Hf3PO (space group Cmcm) was studied in optB88-vdW, where its near-Fermi-level density of states (DOS, window half-width ≈ 0.2 eV) equals 0.538 states/eV per atom.

Ga6PAs5 (space group R3) was studied in SCAN+rVV10, where its electron band mass equals 0.05 m0.

Tl2SnSeTe (space group P21/m) was studied in PET-OMat-S (machine-learned potential), where its B_0 equals 8 GPa.

Within DFT-r2SCAN, MnAu5 (space group Pmmn) (under biaxial strain of +1.2% in the (100) plane) is found to have a calculated E_g of 0.0 eV.